| Compound | Symmetry | Method | Electronic dielectric constant | Phonon contribution to the static permittivity | Refractive index n | Birefringence magnitude | Below-bandgap Fresnel reflectance | Electronic polarisability [Å³ per formula unit] | measured |
|---|---|---|---|---|---|---|---|---|---|
| ErPO4 | I41/amd | r2SCAN | 3.12 | 5.33 | 1.77 | 0.095 | 0.077 | 6.89 | refractive index = 1.676 (at 589 nm, in the basal plane) |